First-principles data

Al8Ga28N36 containing strontium as an impurity
functional: VASP (PBE+U)
energy of the defect level above the VB edge: 1.124 eV
DLTS signal peak temperature Tp: 532 K
optical emission energy Eem: 2.08 eV
electron capture coefficient (radiative): 0.120 10⁻¹³ cm³/s

carbon in a 400 nm film of Ga19In17N36 with a doping density of 1×10^17 cm^-3
functional: HSE06 with charge correction, band edges from PBE+U corrected to HSE06
energy of the defect level above the VB edge: 0.8996 eV